Simulation summary

r²SCAN+rVV10 run on parallel bilayer of SnSe2 on GaSe with its upper layer shifted 5/6 of the cell's long diagonal from AbbA AbC stacking, sites lettered from the bottom, anions in capitals, strained to a common lattice, AbbA BcA is at 1/3 (remark: not checked against measurements) finished: relative energy (AbbA BcA stacking taken as zero) = 46.63 meV per unit cell, vdW gap d_vdW (atomic plane to atomic plane) = 3.628 Å, Δφ (electrostatic potential in vacuum, above minus below) = -36.1 mV
HSE06-D3(BJ) on r²SCAN+rVV10 geometries run on parallel bilayer of CdI2-type PbCl2 on InSe midway between AbbA BcA and AbbA CaB stacking, atomic planes listed from the bottom, A/B/C for anions, layers strained to share one in-plane unit cell (remark: not checked against measurements; sensitive to the layer spacing, which this method didn't relax) finished: relative energy (AbbA BcA stacking taken as zero) = 20.22 meV per unit cell